Crystal, Space group, Theory, Calculated minimum direct energy gap [eV], Calculated fundamental gap including spin–orbit effects [eV], Calculated E_g^dir (with SOC) [eV]
RbNaI2, R-3m, HSE, 4.74, 4.38, 4.38